formula; case; functional; remark; harmonic wavenumber [cm-1]; anharmonic wavenumber (Morse estimate) [cm-1]; harmonic wavenumber with D in place of H [cm-1]
clean Si(001)-2×1; band of the Si-H stretch of SiH bonded to three Si (one mode per cell) at the reacting site after the step AsH3(g) → AsH2* + H* (at the two atoms of one dimer (bare Si and bare Si)), 2.4 nm² cell; r²SCAN+rVV10; the product may have lower forms; 2164; 2083; 1557